formula & symmetry & system & functional & remark & result \\
\hline
akimotoite (MgSiO3) & R-3 & As substituting for Si, 1 in 8 & LDA+U & - & total spin magnetic moment of the cell 0.999 Bohr magnetons; largest single-site spin moment (m$_{max}$) 0.257 Bohr magnetons \\
orthorhombic IrMoRe$_2$Ta$_4$ & Pmmm, #47 & - & GGA-PBEsol & - & transverse acoustic velocity v$_T$ in polycrystalline form 2.703 km/s; θ$_D$ from elastic constants 356.7 K \\
triclinic ordered PbS$_{0.25}$Te$_{0.75}$ & P-1, #2 & - & mBJ & doubtful & orientationally averaged effective hole mass (harmonic average) 0.163 m_0 \\
Pb$_2$CaO$_2$Cl$_2$ & - & substitutional indium impurity at the lead site ($\mathrm{In_{Pb}}$) in a sheet, 1 of 10 replaced & HSE & - & calculated max. energy gap near E$_F$ 1.884 eV; calculated energy gap between occupied and unoccupied states 1.884 eV; total spin magnetic moment of the cell 1 Bohr magnetons \\
(010)-oriented orthorhombic diiron carbide surface & Pbcm, #57 & t$_{film}$ = 4.9 Å & HSE & - & calculated band gap 0.00 eV \\
(100)-oriented tetragonal Zn$_5$Ag$_4$ surface & I4/mmm, #139 & t$_{film}$ = 4.1 Å & HSE & - & work function φ 3.82 eV \\
(110)-oriented baddeleyite-type hafnia surface & - & t$_{film}$ = 7.2 Å & TM & - & E$_{vac}$ − E$_{VBM}$ 6.07 eV \\
tetragonal SnCs$_2$Br$_4$I$_2$ & I4/mmm, #139 & neutral vacancy on the tin sublattice ($\mathrm{V_{Sn}}$), 36-atom host supercell & r²SCAN & - & average nearest-neighbor outward relaxation at the defect site -0.293 Å; maximum atomic displacement in the host lattice 2.454 Å \\
(100)-oriented tetragonal BiMgCs surface & P4/nmm, #129 & t$_{film}$ = 12.5 Å & TM & - & E$_{vac}$ − E$_{VBM}$ 3.15 eV \\
tetragonal Cu$_4$Au$_5$Ge & P4/mmm, #123 & - & PET-OMat-S (machine-learned potential) & - & V/N 15.6 Å³ per atom \\
MnMg$_2$Cl$_6$ & - & isolated sheet & DFT-LDA & - & largest single-site spin moment (m$_{max}$) 4.300 Bohr magnetons \\
tetragonal Sn$_2$MoO$_6$ & P4$_2$/mnm, #136 & - & r²SCAN & - & a-axis lattice constant 4.723 Å; c lattice constant 9.621 Å; D$_{calc}$ 6.645 g/cc; average distance from each atom to its closest neighbor 2.032 Å; minimum nearest-neighbour distance 2.004 Å \\